{"formula": "HfO2(-111) (monoclinic, hydroxylated, terminal OH 2.3/nm², bridging OH 2.3/nm²)", "case": "reaction Mo(CO)6 → Mo(CO)5* + CO, slab cell with a surface area of 1.31 nm²", "xc": "optB88-vdW//r2SCAN+rVV10", "remark": "not checked against measurements", "reaction energy from the separated reactants to the adsorbed products [eV]": -0.61, "ΔE_rxn (separated reactants → separated products) [eV]": 0.02, "gaseous product desorption energy [eV]": 0.63}
{"formula": "amorphous WO3 with 4.1 OH per nm² (a model of tungsten's native oxide), carrying the product of Mo(C6H6)2 → Mo(C6H6)* + C6H6", "case": "reaction Mo(C6H6)* + H2 → MoH(C6H6)* + H* (with that H on an atom that held the fragment), slab cell with a surface area of 1.46 nm²", "xc": "r2SCAN+rVV10", "remark": "not checked against measurements; one patch of a glass that a learned potential made; the precursor's own reaction is doubtful", "reaction energy from the separated reactants to the adsorbed products [eV]": 0.47}